Simulation summary

Calculations on the Al_Hf–Y_Hf pair in monoclinic HfO2 (charge -1, spin 1/2, about C1 symmetry, nucleus: Hf with 7 O at 2.03 to 2.28 Å, 3.71 Å from the atom with the most spin) with r2SCAN on HSE06 geometries (remark: this charge is never the stable one) yield a spin-up minus spin-down electron count in the atom's Voronoi cell of -0.001 electrons.